Calculated properties

| crystal | symmetry | case | theory | result |
|---|---|---|---|---|
| Mg5HgS4Se2 | P3m1 | -3% biaxial strain in the (11-20) plane | HSE06 | length of lattice vector a 4.066 Å; length of lattice vector c 19.26 Å; theoretical density 3.553 g/cm3; ⟨dNN⟩ 2.454 Å; shortest Hg–neighbor distance in the first coordination shell 2.529 Å; maximum distance from Hg to its first-shell neighbors 2.659 Å |
| Cd2Pb3S3Se2 | Imm2 | - | LDA (VWN) | theoretical band-gap energy 0.9 eV |
| CoTi2S4 | C2/m | at 4 GPa | r2SCAN | maximum distance from Ti to its first-shell neighbors 2.462 Å; volume change -3.419 % |
| Au2GaAsSe4 | I-4 | - | r2SCAN | atomic volume 26 A^3/atom |
| BaFeGeO6 | P312 | - | PBEsol | E_form -1.7 eV per atom |
| Ir2PtNi | P4/mmm | - | RPA@r2SCAN | energy per atom referenced to the I-4m2 structure 89.02 meV/atom |
| xenon (Xe) | Fm-3m | - | SCAN+rVV10 | atomic volume 58 A^3/atom |
| MgNiSn2O6 | R3 | spins ferromagnetic | LDA | highest spin moment of any atom 1.540 Bohr magnetons |